Computed values

| Crystal | Space group | Method | Result |
|---|---|---|---|
| Na2Mn(CO3)(PO4) | #11 | r²SCAN+U | Curie temperature 10 K; mean field temperature 34 K; Curie Weiss temperature 34 K; magnon bandwidth 8.1 meV |
| chromium aluminium carbide MAX phase | #194 | r²SCAN | volume 11.3 Å³/atom |
| CrFe | #129 | r²SCAN | permittivity at 633 nm (ε1) 3.5; permittivity at 633 nm (ε2) 30 |
| MnTi2S6 | #12 | r²SCAN+rVV10 | electrons per atom (filled shells, Mn 3d) 5.3; band centre from the valence band top (filled shells, Mn 3d) -3.75 eV; electrons per atom (filled shells, Ti 3d) 2.6; electrons per atom (filled shells, S 3p) 4.5; band centre from the valence band top (filled shells, S 3p) -3.13 eV |